First-principles data

According to r2SCAN meta-GGA, Ta4Re3Pd [P4/mmm] has a theoretical density of 17.70 g/cc, a formation energy with respect to competing phases of 126 meV per atom, a cohesive energy E_c of 7.68 eV per atom and a density of states at the Fermi level of 0.65 per eV per atom.
According to r2SCAN meta-GGA, Hg2Ni2O7 [Fd-3m, cubic] has a theoretical density of 8.92 g/cc, a cohesive energy E_c of 3.23 eV per atom and a density of states at the Fermi level of 0.341 per eV per atom.
According to r²SCAN+rVV10, LiBiTe2 [R-3m] has a theoretical density of 6.68 g/cc, a formation energy with respect to competing phases of 6 meV per atom and a cohesive energy E_c of 2.90 eV per atom.
According to r²SCAN+rVV10, NaInTe2 [R-3m, rhombohedral] has a theoretical density of 5.49 g/cc, a formation energy with respect to competing phases of 32 meV per atom and a cohesive energy E_c of 2.88 eV per atom.
According to r²SCAN+rVV10, BiInS2 [P21/m, monoclinic] has a theoretical density of 6.10 g/cc, a formation energy with respect to competing phases of 23 meV per atom, a cohesive energy E_c of 3.39 eV per atom and a density of states at the Fermi level of 0.01 per eV per atom.
According to r2SCAN meta-GGA, Li2CaMo6Se8 [P1, triclinic] has a theoretical density of 5.94 g/cc and a cohesive energy E_c of 4.42 eV per atom.
At the r²SCAN+rVV10 level, Bi4GeTe7 [P-3m1] shows a theoretical density of 7.44 g/cc, a formation energy with respect to competing phases of 11 meV per atom and a cohesive energy E_c of 2.87 eV per atom. Experimentally, it has a density of 7.638 g/cm³ (trigonal, calculated from lattice parameters).
According to r2SCAN meta-GGA, Nb5MoSb2 [P42/nnm, tetragonal] has a theoretical density of 9.25 g/cc, a formation energy with respect to competing phases of -3 meV per atom, a cohesive energy E_c of 5.66 eV per atom and a density of states at the Fermi level of 0.35 per eV per atom.
According to r2SCAN meta-GGA, CaCu4P2 [P42/mnm, tetragonal] has a theoretical density of 5.96 g/cc, a formation energy with respect to competing phases of -24 meV per atom, a cohesive energy E_c of 4.00 eV per atom and a density of states at the Fermi level of 0.17 per eV per atom.
At the r2SCAN meta-GGA level, Cs2MgAuAs [P4/nmm, tetragonal] shows a theoretical density of 5.14 g/cc, a formation energy with respect to competing phases of 57 meV per atom and a cohesive energy E_c of 2.46 eV per atom.
At the r2SCAN meta-GGA level, SnNb2O6 [C2/c] shows a theoretical density of 5.67 g/cc, a formation energy with respect to competing phases of -28 meV per atom and a cohesive energy E_c of 6.27 eV per atom.
According to r2SCAN meta-GGA, RuZn3 [Pm-3m] has a theoretical density of 9.24 g/cc, a cohesive energy E_c of 2.85 eV per atom and a density of states at the Fermi level of 0.331 per eV per atom.
At the r2SCAN meta-GGA level, Ac2Hf2O7 [Fd-3m] shows a theoretical density of 9.30 g/cc, a formation energy with respect to competing phases of -55 meV per atom and a cohesive energy E_c of 7.42 eV per atom.
At the r2SCAN meta-GGA level, Ba5Hf4NbN10 [P4/n, tetragonal] shows a theoretical density of 7.66 g/cc, a formation energy with respect to competing phases of 26 meV per atom, a cohesive energy E_c of 5.99 eV per atom and a density of states at the Fermi level of 0.18 per eV per atom.
According to r²SCAN+rVV10, BaHfN2 [P4/nmm, tetragonal] has a theoretical density of 8.05 g/cc, a formation energy with respect to competing phases of -111 meV per atom and a cohesive energy E_c of 6.27 eV per atom.
According to r2SCAN meta-GGA, Cs2O [Pnnm, orthorhombic] has a theoretical density of 4.76 g/cc, a formation energy with respect to competing phases of 58 meV per atom and a cohesive energy E_c of 2.45 eV per atom. In experiments on Cs2O (CdI2 type), the cohesive energy is 173 kcal/mol, or 2.501 eV per atom. In experiments on Cs2O (R-3m), the density is 4.65 g/cm³.
At the r2SCAN meta-GGA level, Y3O [R-3c, rhombohedral] shows a theoretical density of 5.03 g/cc, a formation energy with respect to competing phases of 99 meV per atom, a cohesive energy E_c of 5.32 eV per atom and a density of states at the Fermi level of 0.81 per eV per atom.
At the r2SCAN meta-GGA level, TiNiGe [Pnma, orthorhombic] shows a theoretical density of 7.24 g/cc, a cohesive energy E_c of 5.11 eV per atom and a density of states at the Fermi level of 0.118 per eV per atom. In experiments on it, the density is 7.11 g/cm³ (NiTiSi type, 293 K, X-ray density, X-ray diffraction).
At the HSE06 hybrid DFT level, Zn23Cr7TiSnN32 [Cm, monoclinic] shows a theoretical density of 5.57 g/cc and a formation energy with respect to competing phases of 186 meV per atom.
According to r2SCAN meta-GGA, GdIn6GaSe20 [P21, monoclinic] has a theoretical density of 4.88 g/cc, a formation energy with respect to competing phases of 68 meV per atom and a cohesive energy E_c of 3.13 eV per atom.
At the r2SCAN meta-GGA level, ReAu11Bi6Sb12Te6 [P-3, trigonal] shows a theoretical density of 10.19 g/cc, a formation energy with respect to competing phases of 72 meV per atom, a cohesive energy E_c of 2.90 eV per atom and a density of states at the Fermi level of 0.44 per eV per atom.
According to r²SCAN+rVV10, Ag2HgSnSeS3 [Cm, monoclinic] has a theoretical density of 5.90 g/cc, a formation energy with respect to competing phases of 31 meV per atom and a cohesive energy E_c of 3.09 eV per atom.
At the r2SCAN meta-GGA level, Li2Cu2SiTe4 [Pnma, orthorhombic] shows a theoretical density of 5.11 g/cc and a cohesive energy E_c of 3.16 eV per atom.
At the r²SCAN+rVV10 level, CsNdS2 [R-3m, rhombohedral] shows a theoretical density of 4.59 g/cc and a formation energy with respect to competing phases of -142 meV per atom.